DFT results

Sc6AsPS4 (Pmmn), 2 + 2 superlattice | DFT (r2SCAN) | avg. distance from P to its 6 NNs: 2.604 Å